{"compound": "PdSi", "space_group": "Pnma, no. 62", "method": "PBEsol + defect scattering theory", "remark": "not checked against measurements; this defect holds the excess only above a site fraction of about 6e-03 at 400 °C", "ρ0 per at.% excess Pd (dilute limit, Pd_Si antisites) [μΩ cm]": 14.4, "ρ0 per at.% excess Si (dilute limit, Si_Pd antisites) [μΩ cm]": 32.4}